Simulation summary

1. vacancy-compensated Y-doped ZrO2 (monoclinic, P21/c) with 12.5% Y on cation sites and 3.12% vacancies on O sites, epitaxially strained to the (001) plane of the polar phase at 0% biaxial strain, in its own lowest-energy orientation, single Zr28Y4O62 SQS: r2SCAN+rVV10 mean Bader net atomic charge on yttrium 2.24 e, mean Bader net atomic charge on zirconium 2.67 e, mean Bader net atomic charge on oxygen -1.35 e